Computed values

Compound	Space group	Functional	Result
DyFe2SiC	Cmcm	r2SCAN	mean Bader basin volume (Dy) 14.4 Å³; mean Bader basin volume (Fe) 12.2 Å³; mean Bader basin volume (Si) 16.1 Å³; mean Bader basin volume (C) 12.7 Å³
OsOCl2	Immm	r2SCAN+rVV10 shifted to the HSE06 gap	onset of direct absorption at 10 per μm 1.92 eV; efficiency of an ideal solar cell 0.5 μm thick by direct absorption 24.5 %
tetragonal PdRh4Sr2Sb3	P-4m2	r2SCAN	states at Fermi level with spin-orbit coupling 0.78 per eV per atom
rhombohedral VAg3Se3S	R3m	r2SCAN+rVV10	bulk over shear modulus 3.05; longitudinal sound speed 2.70 km/s; transverse sound speed 1.29 km/s; mean sound speed 1.45 km/s; Debye temperature 143 K; minimum lattice thermal conductivity 0.32 W/(m K)
tetragonal PdMn4Hf5	P4/mmm	r2SCAN	formation energy -0.17 eV/atom
La2YRh9	R-3m	r2SCAN	mean Bader charge (La) 1.41 e; mean Bader charge (Y) 1.83 e; mean Bader charge (Rh) -0.52 e
orthorhombic InCuPd14	Amm2	r2SCAN	quadrupole coupling size (In) 67.2 MHz; highest NQR line (In) 10.9 MHz
Mg4NiIrIn2	P-6m2	r2SCAN	interband ε2 (0.5 eV) 45; interband ε2 (0.75 eV) 31; interband ε2 (1 eV) 18; interband ε2 (1.25 eV) 13; interband ε2 (1.5 eV) 19; interband ε2 (2 eV) 16
MgHfSe3	Cmc21	r2SCAN+rVV10	quadrupole coupling size (Hf) 478 MHz; highest NQR line (Hf) 102 MHz
trigonal ZrFe2Sr3O9	P-3m1	r2SCAN+U	electrons per atom (filled shells, Fe 3d) 5.6; band centre from the Fermi level (filled shells, Fe 3d) -5.94 eV; electrons per atom (filled shells, Zr 4d) 1.9; band centre from the Fermi level (filled shells, Zr 4d) -3.54 eV; electrons per atom (filled shells, O 2p) 5.1; band centre from the Fermi level (filled shells, O 2p) -2.49 eV
monoclinic Cu4Pd3Sc2	C2/m	r2SCAN	absorption of a small sphere in water (400 to 700 nm) 13 μm²/μm³; absorption of a small sphere in water (700 to 1350 nm) 7.4 μm²/μm³
Ti2GeO6	Ibam	r2SCAN	gap slope with pressure 174 meV/GPa; calculated gap slope with log volume -1.01 eV; calculated least direct gap slope with log volume -1.30 eV; hydrostatic bulk modulus 5.8 GPa
orthorhombic BiLi4Rb2Sb	Pmm2	r2SCAN shifted to the HSE06 gap+SOC	refractive index at 589 nm (along a) 3.08; refractive index at 589 nm (along b) 3.09; refractive index at 589 nm (along c) 3.22
orthorhombic Cu3Sc	Pmmn	r2SCAN	width of hyperbolic range 0.00 eV; mean interband ε2 from 800 to 2500 nm 31
tetragonal Zn4CuSc5	P4/mmm	r2SCAN	plasma frequency 4.25 eV; rms Fermi velocity 4.22 ×10⁵ m/s; resistivity times mean free path 12.1 ×10⁻¹⁶ Ω m²; lowest plasma frequency 3.81 eV; highest plasma frequency 4.46 eV; resistivity times mean free path along best axis 11.2 ×10⁻¹⁶ Ω m²
ScMnGa5	P4/mmm	r2SCAN	log moment slope with log volume 1.16; hydrostatic bulk modulus 80.5 GPa
trigonal VSnTlCl6	P312	r2SCAN+U+rVV10	mean Bader charge (Tl) 0.79 e; mean Bader charge (Sn) 1.38 e; mean Bader charge (V) 1.77 e; mean Bader charge (Cl) -0.66 e
monoclinic K2P2O5F2	C2/c	r2SCAN shifted to the HSE06 gap	refractive index at long wavelengths 1.47; electronic permittivity 2.17; refractive index at 589 nm 1.48; birefringence at long wavelengths 0.039; birefringence at 589 nm 0.040; Abbe number 89
hexagonal Mg6YBa	P-6m2	r2SCAN	nearest neighbours (Mg–Mg) 3.18 Å; nearest neighbours (Y–Mg) 3.36 Å; nearest neighbours (Ba–Mg) 3.46 Å
monoclinic MnCa5O6	C2/m	r2SCAN+U	electron density of states mass 1.5 m_e; effective density of conduction states at 300 K 4.5e+19 per cm³; distance to the next conduction band of its spin 0.16 eV; hole mass 11 m_e; hole density of states mass 14 m_e; effective density of valence states at 300 K 1.3e+21 per cm³
tetragonal Ir4RhTa5	P4/mmm	r2SCAN	interband ε2 (0.5 eV) 38; interband ε2 (0.75 eV) 18; interband ε2 (1 eV) 11; interband ε2 (1.25 eV) 6.8; interband ε2 (1.5 eV) 7.6; interband ε2 (2 eV) 15
monoclinic Bi2Nb	C2/m	r2SCAN+rVV10	field gradient Vzz (Nb) -7.58 ×10²¹ V/m²; field gradient's asymmetry (Nb) 0.18; quadrupole coupling size (Nb) 58.7 MHz; highest NQR line (Nb) 9.75 MHz
tetragonal Mn5MoV4	P4/mmm	r2SCAN	reflectance (450 nm) 48 %; reflectance (550 nm) 47 %; reflectance (633 nm) 49 %; reflectance (650 nm) 49 %
rhombohedral In2YCsI6	R3	r2SCAN+rVV10	energy above hull 72 meV/atom; cohesive energy 3.07 eV/atom; density 4.25 g/cm³; formation energy with spin-orbit coupling -1.144 eV/atom